Simulation summary

crystal, system, method, remark, result
am-Ga₂O₃, "Ga atom (bonded to 5 O; 3.37 Å from the defect) at an O vacancy (charge +2; the missing O was bonded to 2 Ga; nearest metals Ga at 2.5 Å, Ga at 2.9 Å, Ga at 3.2 Å, Ga at 3.4 Å and Ga at 3.6 Å)", HSE06 on r2SCAN geometries, such values missed their lab check; a learned potential made the glass; includes a lasting rearrangement of the glass, gallium-71 quadrupolar coupling C_Q -21.6 MHz
amorphous oxide of In and Ga in the atomic ratio 1:5, "Ga atom (bonded to 4 O; to 5 O without the defect; 3.80 Å from the defect) at interstitial H (charge -1; as a hydroxyl; nearest metals Ga at 2.6 Å, Ga at 2.7 Å, Ga at 2.8 Å, Ga at 2.9 Å and Ga at 3.0 Å)", r2SCAN, "such values missed their lab check; a learned potential made the glass; metals trap two of the electrons, and in HSE06 such forms are almost never as stable as charge +1; includes a lasting rearrangement of the glass", gallium-71 quadrupolar coupling C_Q 32.4 MHz; ηQ 0.56
amorphous oxide of Ga and Zn in the atomic ratio 5:1, "Ga atom (bonded to 6 O; to 5 O without the defect; 3.97 Å from the defect) at interstitial H (charge -1; as a hydroxyl; nearest metals Ga at 2.4 Å, Ga at 2.5 Å, Ga at 2.5 Å, Ga at 2.6 Å and Zn at 2.6 Å)", LAK on r2SCAN geometries, such values missed their lab check; a learned potential made the glass; metals trap two of the electrons; includes a lasting rearrangement of the glass, gallium-71 quadrupolar coupling C_Q -16.9 MHz
amorphous oxide of Ga and Zn in the atomic ratio 2:1, "Ga atom (bonded to 4 O at 1.81 to 1.90 Å), quenched structure 7, no defects", LAK on r2SCAN geometries, such values missed their lab check; a learned potential made the glass, gallium-71 quadrupolar coupling C_Q 15.9 MHz